Simulation summary

Task: estimate the GGA-PBEsol result for Mg1 Ta3 (#123) (remark: without LO-TO splitting).
Answer: highest optical phonon frequency at Γ 284 1/cm

Q: What does GGA-PBEsol give for Cl6 Cs2 Rb1 W1 (#225) (remark: without LO-TO splitting)?
A: The highest optical phonon frequency at Γ is 334 1/cm.

Q: What does r²SCAN give for Cs1 N2 V1 (#227) (remark: without LO-TO splitting)?
A: The highest optical phonon frequency at Γ is 1037 1/cm.

Task: estimate the GGA-PBEsol result for Ca1 Co2 Si1 Sn1 (#107) (remark: without LO-TO splitting).
Answer: highest optical phonon frequency at Γ 407 1/cm